Simulation summary

Within r2SCAN, the (001) face of La<sub>3</sub>AgZn<sub>2</sub> [No. 123] (top layer half a plane of Ag, then La) is found to have a directionally averaged tensile surface stress of 0.7 N/m. Within r²SCAN+rVV10, TlBr<sub>3</sub>Cl [No. 1] is found to have a distance between nearest bromine atoms of 2.35 angstrom, a nearest-neighbour bond length d(Tl–Cl) of 2.36 angstrom and a nearest-neighbour bond length d(Tl–Br) of 2.47 angstrom. Within r²SCAN+rVV10 with HSE06 band edges, P substituting for Si in Si<sub>2</sub>Se<sub>3</sub>S [No. 8] is found to have a spectral width of the emission at T = 300 K (e⁻ capture, initial q = +1) of 0.37 eV. A random mixed crystal of (Sb<sub>x</sub>Cr<sub>1−x</sub>)<sub>2</sub>S<sub>3</sub> (x = 0.9585) [No. 62] was studied in r²SCAN+rVV10, where its cell volume per atom equals 24 Å³/atom. Within r²SCAN with HSE06 band edges, B on C's site in Al4C2SeS [I-4] (site 2c at 0 0.5 0.25, in the growth that favours it most) is found to have a formation energy for E<sub>F</sub> in the middle of the band gap of 1.99 eV. Within r2SCAN, the (110) face of MgGe<sub>2</sub>O<sub>5</sub> [No. 15] (top layer O, then MgGeO) is found to have an outward displacement of the outermost O atoms relative to the slab centre of 0.43 angstrom. Ba substituting for K in K<sub>2</sub>Zr(BO<sub>3</sub>)<sub>2</sub> [No. 166] was studied in r²SCAN with HSE06 band edges, where its full width at half maximum of the emission band at 300 K for hole capture at charge 0 equals 0.77 eV. Within r2SCAN, the (111) face of AgPdF<sub>6</sub> [No. 2] (top layer 0.5 F (out of AgPdF<sub>2</sub>), then half a plane of F, half a plane of AgPdF<sub>2</sub>, half a plane of F, 2 F, AgPdF<sub>1.5</sub> (out of AgPdF<sub>2</sub>) and 2 F) is found to have a γ<sub>surf</sub> of 0.5 J/m². Ce substituting for Sm in Sm(SeO<sub>3</sub>)Cl [No. 62] was studied in r²SCAN with HSE06 band edges, where its N<sub>unpaired</sub> (excluding 4f, q = +1) equals 0.00, its N<sub>unpaired</sub> (excluding 4f, q = 0) equals 1, its N<sub>unpaired</sub> (excluding 4f, q = -2) equals 1 and its N<sub>unpaired</sub> (excluding 4f, q = -3) equals 0.00. The (110) face of Ca<sub>3</sub>In<sub>2</sub>P<sub>4</sub> [No. 58] (top layer P, then In, Ca and P, from the bulk band edges) was studied in r2SCAN, where its E<sub>vac</sub> − E<sub>CBM</sub> equals 3.4 eV. Within r²SCAN+rVV10, the (110) face of Ag<sub>2</sub>HgGeTe<sub>3</sub>S [No. 8] (top layer half a plane of Te, then Hg, from the bulk band edges) is found to have an E<sub>vac</sub> − E<sub>CBM</sub> of 4.7 eV. The (111) face of B32 LiZn (top layer Li, then Zn) was studied in r2SCAN, where its E<sub>vac</sub> − E<sub>F</sub> equals 2.9 eV. Within r2SCAN, the Mo-vacancy pair (Mo<sub>W</sub>–V<sub>S</sub>) in 2H-WS<sub>2</sub> is found to have a transition level ε(0/−) measured from the VBM of 0.71 eV. A vacancy on the O sublattice in tetragonal SrZrO<sub>3</sub> [No. 140] (site 4a at 0 0 0.25) was studied in r²SCAN with HSE06 band edges (remark: further charges may be stable; The perfect crystal gains by a distortion that a defect or a carrier set off in another calculation, so it is probably unstable at 0 K, and these numbers are for the undistorted form), where its ZPL energy for hole capture by the +1 charge state equals 3.68 eV, its d<sub>FC</sub> (hole capture, initial charge state +1) equals 1.26 eV, its ⟨ħω⟩ (h⁺ capture, initial q = +1) equals 50 meV, its lower bound on the electron–phonon coupling strength (Huang–Rhys S) for hole capture at defect charge +1 equals 25.2, its classical barrier ΔE<sub>b</sub> for non-radiative hole capture in the +1 charge state equals 1.15 eV and its photoluminescence peak energy for radiative recombination of a valence-band hole with the defect in charge state +1 equals 2.41 eV. The (0001) face of YAuIn [No. 189] (top layer Au<sub>2</sub>In<sub>3</sub>, then Y<sub>3</sub>Au) was studied in r2SCAN, where its E<sub>vac</sub> − E<sub>F</sub> equals 4.4 eV. Within DD-RSH-CAM, Ag vacancy in AgCuZnSiTe4 [I-4] is found to have a transition level ε(0/−) measured from the VBM of 0.04 eV and a transition level ε(0/−) measured down from the CBM of 1.13 eV. Within r2SCAN, an electron trapped by its own lattice distortion in β-MoSi<sub>2</sub> [No. 180] (remark: no self-trapped carrier was found) is found to have a self-trapping energy of 0.00 eV. Mg substituting for Y in Y<sub>4</sub>Ga<sub>2</sub>O<sub>9</sub> [No. 14] (site 4e at 0.27 0.1 0.8) was studied in r²SCAN with HSE06 band edges, where its spectral width of the emission at T = 300 K (e⁻ capture, initial q = 0) equals 0.71 eV. N substituting for O in Ga<sub>2</sub>Si<sub>2</sub>O<sub>7</sub> [No. 14] (site 4e at 0.1 0.21 0.31) was studied in r²SCAN with HSE06 band edges (remark: further charges may be stable), where its zero-phonon line (ZPL) for electron capture at q = 0 equals 2.93 eV, its relaxation energy E<sub>rel</sub> (electron capture, initial charge 0) equals 1.23 eV, its average phonon energy for electron capture in charge state 0 equals 76 meV, its lower-bound estimate of the Huang–Rhys parameter S for electron trapping in charge state 0 equals 16.2, its classical barrier height E<sub>b</sub> for radiationless electron capture at defect charge 0 equals 0.58 eV and its emission peak energy for radiative electron capture in charge state 0 equals 1.69 eV. Within r²SCAN+rVV10 with HSE06 band edges, Hg vacancy in HgCd2Te2Se [Cmc21] is found to have a full width at half maximum of the emission band at 300 K for hole capture at charge -1 of 0.23 eV. The (10-12) surface of LaScTeO6 [P-31c] (ending in O over 2 O, from the bulk band edges) was studied in r2SCAN, where its IP equals 7.3 eV. Within r2SCAN, the (010) face of Ca<sub>2</sub>TiO<sub>4</sub> [No. 70] (top layer 2 O, then Ca) is found to have an offset of occupied surface levels above the VB edge of 0.63 eV and a directionally averaged tensile surface stress of -0.3 N/m. Within r2SCAN, a neutral vacancy on the Y sublattice in Y<sub>2</sub>MoO<sub>6</sub> [No. 142] (Y-rich) is found to have an E<sub>f</sub> of 13.4 eV. Within r2SCAN, a neutral vacancy on the Te sublattice in Sc<sub>5</sub>As<sub>4</sub>Te [No. 71] (Te-rich) is found to have an E<sub>f</sub> of 3.2 eV. Within r2SCAN, the (100) face of DyCrB<sub>4</sub> [No. 55] (top layer B (out of DyCrB<sub>2</sub>), then B, DyCrB (out of DyCrB<sub>2</sub>) and B) is found to have an E<sub>vac</sub> − E<sub>F</sub> of 4.4 eV. Vanadium substituting for Zn in ZnSc<sub>2</sub>S<sub>4</sub> thiospinel was studied in r²SCAN with HSE06 band edges (remark: further charges may be stable), where its transition level ε(3+/2+) measured from the VBM equals 0.04 eV, its transition level ε(3+/2+) measured down from the CBM equals 1.53 eV, its transition level ε(2+/+) measured from the VBM equals 0.18 eV, its transition level ε(2+/+) measured down from the CBM equals 1.39 eV, its transition level ε(+/0) measured from the VBM equals 1.47 eV and its transition level ε(+/0) measured down from the CBM equals 0.10 eV. A monovacancy in open-framework Si (Si24) (site 8f at 0 0.03 0.09) was studied in r²SCAN with HSE06 band edges (remark: In silicon so small a cell misses the pairing of the vacancy's bonds, so +1 comes out stable, which it isn't, and in r2SCAN the levels were 0.4 eV off), where its transition level ε(0/−) measured from the VBM equals 0.71 eV and its transition level ε(0/−) measured down from the CBM equals 0.32 eV. The (011) surface of ZrTa2C3 [Immm] (ending in half a plane of Zr over C) was studied in r2SCAN, where its γ<sub>surf</sub> equals 2.8 J/m². Au on the K site in K<sub>2</sub>Au<sub>2</sub>SnS<sub>4</sub> [No. 2] (site 2i at 0.21 0.19 0.58, in the growth that favours it most) was studied in r²SCAN+rVV10 with HSE06 band edges, where its formation energy (charge +1, Fermi level at VBM) equals 0.90 eV, its formation energy (charge 0, Fermi level at VBM) equals 1.04 eV, its formation energy (charge -1, Fermi level at VBM) equals 3.17 eV and its formation energy (charge -2, Fermi level at VBM) equals 4.79 eV. Within r²SCAN with HSE06 band edges, F substituting for S in CdZnS<sub>2</sub> [No. 115] (in the growth that favours it most) is found to have a formation energy (charge +1, Fermi level at VBM) of -0.50 eV and a formation energy (charge -1, Fermi level at VBM) of 3.37 eV. Ge in dilute solid solution in C54-TiSi<sub>2</sub> was studied in r2SCAN (remark: it replaces Si; with a chemical potential of 0.0 eV for the replaced atom), where its enthalpy of solution from the pure element equals 0.32 eV. The (101) surface of LaRh2Sn4 [Pnma] (ending in Rh over Sn, half a plane of Sn, half a plane of Sn, Sn, Rh, Rh and Rh) was studied in r2SCAN, where its directionally averaged tensile surface stress equals 1.0 N/m.